Computed values

## ordered Hf$_{0.5}$Zr$_{0.5}$O$_2$ (Pc), complex of a Ta-for-Hf substitution and a missing O atom (TaHf–VO), polar orthorhombic phase, Hf and Zr in alternate (001) planes, charge -2, spin 1/2, on the O site with 1 Hf and 2 Zr at a mean 2.11 Å, about C1 symmetry, nucleus: Ta with 5 O at 2.04 to 2.38 Å and 1 Zr at 2.83 Å, part of the defect and with the most spin
PBEsol on HSE06 geometries results
remark: transition-metal guests' couplings missed their lab check; the orbital term is left out, and may be large; the isotropic part lacks core polarization
axial component b of the ¹⁸¹Ta hyperfine tensor (A∥ = A$_{iso}$ + 2b): 38.8 MHz